Computed values

- AlCa$_{2}$F$_{7}$ in Pnma, #62: r²SCAN average electron effective mass 0.62 mₑ
- Rb4CaU3S12 in Im-3m: r²SCAN+rVV10 average electron effective mass 4.40 mₑ
- ZrBi$_{3}$Rb$_{3}$S$_{8}$ in R-3m, #166: r²SCAN+rVV10 average electron effective mass 0.43 mₑ
- Y$_{2}$CoS$_{2}$O$_{14}$Te$_{2}$ in P-1, #2: r²SCAN+U average electron effective mass 12.00 mₑ
- Ba2CuCr2F14 in C2/c: r²SCAN+U average electron effective mass 31.00 mₑ
- CrCl$_{3}$·6H$_{2}$O in R-3c, #167: r²SCAN+U+rVV10 average electron effective mass 19.00 mₑ
- Ca$_{3}$B$_{2}$N$_{4}$ in Cmce, #64: r²SCAN average electron effective mass 0.48 mₑ
- Eu2SiS4 in P21: r²SCAN average electron effective mass 0.71 mₑ
- Ca2(O2)Cl3 in C2/m: r²SCAN average electron effective mass 33.00 mₑ
- RaHf(PO4)2 in C2/m: r²SCAN average electron effective mass 1.00 mₑ
- Ag2AlTi2S6 in C2/m: r²SCAN average electron effective mass 1.20 mₑ
- Cs3Mo4O4(PO4)3 in P1: r²SCAN+U average electron effective mass 9.60 mₑ